Relaxed structures from a DFT study of Y on Hf's site in a stack of monoclinic HfO2(010) between TiN(001) electrodes with 3.7 more O per nm²

They can include metastable forms and reference structures, such as a clean host or a free molecule. Learned potentials proposed many of the starting structures, and made any amorphous part.

A periodic cell (Hf55N60O120Ti60Y), relaxed in r2SCAN:
296
Lattice="10.59 0 0 3.6134 10.0883 0 -0.6001 1.0899 30.2853" pbc="T T T"
N 8.758 0.357 0.054
N 4.678 1.217 0.104
N 11.144 2.064 0.104
N 7.026 2.895 0.107
N 2.937 3.759 0.073
N 9.4 4.547 0.126
N 11.799 6.223 0.083
N 7.663 7.098 0.094
N 3.525 7.977 0.078
N 10.021 8.757 0.143
N 5.915 9.667 0.096
N 5.307 5.444 0.16
N 6.73 0.794 2.122
N 2.613 1.645 2.113
N 9.093 2.471 2.117
N 4.978 3.316 2.119
N 11.467 4.156 2.117
N 7.348 4.998 2.146
N 3.243 5.855 2.122
N 9.719 6.662 2.121
N 5.606 7.545 2.109
N 12.078 8.351 2.119
N 7.975 9.203 2.144
N 3.854 10.052 2.112
Ti 8.785 0.362 2.167
Ti 4.674 1.2 2.186
Ti 11.146 2.061 2.167
Ti 7.035 2.908 2.191
Ti 2.92 3.749 2.177
Ti 9.407 4.562 2.188
Ti 5.304 5.436 2.199
Ti 11.778 6.244 2.188
Ti 7.66 7.103 2.193
Ti 3.544 7.969 2.186
Ti 10.023 8.768 2.196
Ti 5.913 9.642 2.178
Ti 4.98 3.314 4.247
Ti 5.607 7.537 4.237
N 8.786 0.374 4.277
Ti 6.734 0.788 4.273
N 4.673 1.215 4.271
Ti 2.611 1.642 4.265
N 11.15 2.06 4.275
Ti 9.101 2.466 4.252
N 7.042 2.893 4.277
N 2.929 3.745 4.261
Ti 11.469 4.156 4.285
N 9.409 4.571 4.275
Ti 7.351 4.987 4.294
N 5.296 5.425 4.274
Ti 3.244 5.854 4.271
N 11.775 6.262 4.277
Ti 9.716 6.672 4.263
N 7.662 7.099 4.267
N 3.551 7.952 4.284
Ti 12.082 8.367 4.261
N 10.031 8.777 4.284
Ti 7.978 9.205 4.295
N 5.917 9.628 4.271
Ti 3.859 10.055 4.292
Ti 2.931 3.753 6.344
Ti 5.299 5.424 6.343
Ti 7.652 7.09 6.346
Ti 8.792 0.376 6.387
N 6.732 0.785 6.43
Ti 4.67 1.227 6.353
N 2.615 1.639 6.421
Ti 0.557 2.071 6.378
N 9.102 2.472 6.428
Ti 7.047 2.876 6.361
N 4.984 3.317 6.39
N 11.469 4.17 6.424
Ti 9.415 4.555 6.357
N 7.353 4.978 6.426
N 3.242 5.863 6.412
Ti 11.777 6.277 6.362
N 9.718 6.67 6.415
N 5.607 7.526 6.383
Ti 3.559 7.966 6.378
N 12.089 8.366 6.434
Ti 10.042 8.773 6.372
N 7.982 9.204 6.426
Ti 5.919 9.61 6.367
N 3.866 10.052 6.438
N 8.785 0.378 8.439
N 4.669 1.211 8.428
N 7.042 2.853 8.444
N 2.936 3.761 8.393
N 5.301 5.409 8.42
N 7.667 7.07 8.363
N 5.935 9.63 8.446
N 0.576 2.091 8.505
N 9.426 4.551 8.461
N 11.748 6.295 8.451
N 3.572 7.99 8.524
N 10.029 8.762 8.496
Ti 6.764 0.835 8.596
Ti 2.614 1.606 8.572
Ti 4.896 3.332 8.632
Ti 11.516 4.218 8.617
Ti 7.32 4.912 8.582
Ti 3.282 5.893 8.588
Ti 9.665 6.619 8.581
Ti 7.999 9.249 8.565
Ti 3.844 10.033 8.626
Ti 9.157 2.505 8.711
Ti 5.731 7.487 8.704
Ti 12.013 8.352 8.725
O 4.814 3.255 10.428
O 3.203 6.107 10.412
O 9.289 6.655 10.449
O 5.915 7.468 10.44
O 2.455 1.51 10.521
O 1.188 4.178 10.523
O 7.292 4.521 10.48
O 8.177 9.33 10.519
O 6.974 0.896 10.575
O 9.323 2.33 10.593
O 11.841 8.562 10.623
O 3.669 10.173 10.57
Hf 0.741 2.376 11.373
Hf 6.391 2.741 11.444
Y 4.076 8.036 11.367
Hf 9.801 8.38 11.439
Hf 8.79 0.433 11.697
Hf 7.1 10.471 11.917
Hf 2.527 5.197 12.044
Hf 8.025 5.672 11.959
O 5.052 1.507 12.554
O 10.224 1.511 12.834
O 4.032 6.467 12.832
O 9.515 6.843 12.82
O 5.684 9.206 12.866
O 10.959 9.287 12.925
O 7.639 1.725 13.007
O 1.085 3.935 12.999
O 6.483 4.108 12.964
O 9.026 4.335 13.034
O 2.917 9.143 13.007
O 2.245 1.613 13.089
O 3.733 4.014 13.11
O 8.344 9.151 13.054
O 12.103 6.529 13.163
O 6.81 6.611 13.204
Hf 5.187 5.398 14.005
Hf 10.514 5.453 14.008
Hf 4.376 10.417 14.034
Hf 9.699 10.522 14.036
Hf 7.008 8.214 14.45
Hf 12.308 8.207 14.446
Hf 2.519 3.143 14.515
Hf 7.884 3.249 14.458
O 6.204 2.126 15.155
O 5.348 7.122 15.196
O 10.671 7.129 15.227
O 0.902 2.011 15.265
O 9.312 4.544 15.543
O 3.151 9.556 15.53
O 8.469 9.612 15.529
O 11.107 9.618 15.532
O 1.343 4.547 15.569
O 4.005 4.537 15.575
O 6.668 4.562 15.586
O 5.813 9.588 15.551
O 3.566 2.039 15.854
O 8.817 2.073 15.854
O 2.689 7.106 15.866
O 7.987 7.134 15.876
Hf 10.509 3.145 16.612
Hf 5.232 3.163 16.614
Hf 4.381 8.178 16.607
Hf 9.677 8.209 16.601
Hf 2.623 5.419 17.046
Hf 7.085 10.458 17.042
Hf 12.371 10.472 17.042
Hf 7.923 5.437 17.054
O 5.172 1.447 17.75
O 10.436 1.449 17.773
O 4.318 6.487 17.767
O 9.62 6.501 17.758
O 1.19 4.032 18.094
O 6.486 4.04 18.105
O 5.646 9.076 18.085
O 10.944 9.091 18.076
O 3.839 4.025 18.168
O 9.129 4.04 18.167
O 2.993 9.076 18.158
O 8.293 9.079 18.159
O 2.521 1.446 18.49
O 7.814 1.456 18.496
O 6.974 6.493 18.503
O 12.271 6.488 18.502
Hf 5.266 5.419 19.202
Hf 10.561 5.424 19.195
Hf 4.425 10.461 19.189
Hf 9.726 10.472 19.195
Hf 2.567 3.155 19.629
Hf 7.863 3.166 19.638
Hf 7.024 8.209 19.628
Hf 12.319 8.203 19.63
O 0.866 2.082 20.343
O 6.156 2.091 20.347
O 5.321 7.131 20.342
O 10.609 7.136 20.334
O 4 4.55 20.679
O 9.299 4.553 20.686
O 3.163 9.592 20.672
O 5.803 9.588 20.739
O 8.453 9.601 20.67
O 11.102 9.592 20.743
O 1.348 4.537 20.754
O 6.646 4.545 20.77
O 3.509 2.096 21.087
O 8.829 2.095 21.069
O 2.677 7.129 21.074
O 7.972 7.139 21.078
Hf 5.209 3.167 21.791
Hf 10.516 3.154 21.783
Hf 4.37 8.199 21.772
Hf 9.67 8.205 21.78
Hf 2.613 5.413 22.217
Hf 7.918 5.449 22.226
Hf 7.062 10.464 22.211
Hf 12.372 10.483 22.215
O -0.136 1.469 22.98
O 5.12 1.494 22.976
O 4.3 6.501 22.964
O 9.603 6.519 22.973
O 1.193 4.006 23.294
O 3.822 4.023 23.304
O 6.472 4.042 23.317
O 9.15 4.069 23.326
O 2.983 9.086 23.291
O 5.628 9.058 23.26
O 8.28 9.091 23.265
O 10.945 9.078 23.267
O 7.786 1.514 23.588
O 1.619 6.5 23.595
O 6.941 6.505 23.643
O 2.482 1.412 23.68
Hf 9.757 10.471 24.319
Hf 5.265 5.433 24.367
Hf 10.588 5.412 24.378
Hf 4.41 10.397 24.378
Hf 2.608 3.1 24.804
Hf 7.92 3.209 24.796
Hf 7.088 8.229 24.816
Hf 12.365 8.178 24.802
O 5.478 7.012 25.649
O 10.761 7.11 25.645
O 6.406 1.946 25.694
O 8.571 9.532 25.733
O 1.05 1.819 25.833
O 3.996 4.463 25.778
O 3.235 9.333 25.802
O 11.193 9.69 25.839
O 1.352 4.345 25.897
O 9.364 4.572 25.866
O 5.803 9.517 25.858
O 9.037 2.098 26.039
O 2.778 6.803 25.988
O 8.201 7.085 26.03
O 6.693 4.45 26.059
O 3.654 2.026 26.284
Hf 9.771 8.364 26.831
Hf 5.225 3.14 26.944
Hf 4.254 7.996 26.859
Hf 10.506 3.15 27.191
Hf 7.956 1.047 27.401
Hf 2.55 5.259 27.381
Hf 8.127 5.581 27.355
Hf 5.941 10.881 27.394
O 9.895 1.265 28.241
O 11.203 5.054 28.223
O 6.345 2.021 28.282
O 1.725 2.601 28.262
O 8.723 3.765 28.277
O 4.157 4.283 28.316
O 5.035 9.107 28.338
O 11.093 9.357 28.3
O 6.529 6.023 28.379
O 3.076 6.971 28.369
O 9.12 7.237 28.366
O 7.538 10.343 28.379
Ti 10.956 5.265 30.121
Ti 3.163 11.124 30.146
Ti 6.638 6.108 30.19
Ti 11.42 9.374 30.242
Ti 7.478 10.278 30.186
Ti 6.155 1.929 30.277
Ti 1.976 2.676 30.252
Ti 8.517 3.639 30.251
Ti 4.356 4.363 30.277
Ti 2.701 6.997 30.263
Ti 9.078 7.67 30.263
Ti 5.041 8.708 30.254
